DFT results

1. merenskyite (PdTe2): HSE06 hybrid DFT lattice constant a 4.081 Å, lattice constant c 5.170 Å [lab value: a = 4.037, c = 5.132 Å (merenskyite)]